Simulation summary

crystal & system & theory & remark & thermodynamically stable charge state across the entire band gap of Si [e] \\
\hline
H_i close to the Si(111)–SiO$_2$ boundary & within amorphous SiO$_2$, 2.0 Å off interface 1, attached to 1 O in charge state q = +1, to 1 Si in charge state q = -1 & TASK & one site in one model; shallow levels aren't counted; its rebonding leaves an atom further out short of a bond; the defect moves or rebonds away from this site & 0.00 \\
a Si vacancy near the interface of Si4O5N2 on Si(001) & 5.1 Å into the Si from interface 1, at a site bonded to 4 Si & TASK & one site in one model; shallow levels aren't counted; a nearby site is lower; a lower state of another sort isn't counted & 0.00 \\